Computed values

WF₆ adsorption complex on clean Al(111), associative (non-dissociative) adsorption at 0.91 nm⁻² | r2SCAN+rVV10 (remark: partly dissociated, with a bond stretched by over 18%; at best metastable, as a reacted form is lower in r2SCAN+rVV10) | shortest bond from adsorbate W to surface Al 2.75 Å | shortest bond from adsorbate F to surface Al 1.78 Å | largest change in W-F bond length on adsorption 0.495 Å